First-principles data

1. CsF4Lu (R-3m), on the lattice of RbLuF4: PET-MAD-S 1.6 (machine-learned potential) shear modulus (Hill average) 25.29 GPa, Young's modulus (Hill average) 68.94 GPa, elastic constant C11 105.2 GPa, elastic constant C12 71.98 GPa, elastic constant C13 65.76 GPa, elastic constant C33 142.2 GPa
2. F6O4PbZr3 (Fm-3m), at 12 GPa: PBEsol hole mass (harmonic mean over directions) 0.808 m_e
3. Ti2VMoN4 (Cm): LDA density of states within about 0.2 eV of the Fermi level 0.485 states/eV per atom
4. LiMg7 (P-6m2), +1% biaxial strain in the (0001) plane, other dimensions held: PBEsol mean distance to the nearest neighbour 3.127 Å, shortest distance from Li to its first shell of neighbours 3.119 Å, longest distance from Li to its first shell of neighbours 3.202 Å
5. BaO6SrZr2 (Fm-3m), at 4 GPa: vdW-DF mean electron mass 0.49 electron masses
6. Br4InNa (P3m1), -1.5% uniaxial strain along [11-20]: r2SCAN+D4 (remark: without LO-TO splitting) top optical phonon 186 cm⁻¹
7. TiNbO4 (P-4m2), at 3 GPa: r²SCAN density of states within about 0.2 eV of the Fermi level 0.569 states/eV per atom, spin polarisation near the Fermi level 97.24 %, largest spin moment on one atom 0.422 μB
8. C4PbSi3 (R3m): GFN1-xTB (tight binding) volume 13.6 Å³ per atom
9. C4Ta3Zr (R-3m): PBEsol density of states within about 0.2 eV of the Fermi level 0.292 states/eV per atom
10. CuMn2InTe4 (I-42m): MACE-MPA-0 (machine-learned potential) (remark: without LO-TO splitting) top optical phonon 173 cm⁻¹
11. C2TiV (P4/mmm): MACE-MPA-0 (machine-learned potential) energy of formation -0.71 eV per atom
12. Cl4Hf (P2/c), +0.5% uniaxial strain along [001]: PBE+D3(BJ) (remark: doubtful) hole mass (harmonic mean over directions) 1.712 m_e
13. Al2AsGaP2 (P3m1): MS2 volume 21.4 Å³ per atom
14. PtNiGeSi (P21): PBE calculated band gap 0.00 eV
15. InNaY2Zn8 (Pmm2), +0.8% uniaxial strain along [001]: PBE volume 19.5 Å³ per atom
16. orthorhombic KNbO3: HSE06@PBE calculated smallest direct gap 4.631 eV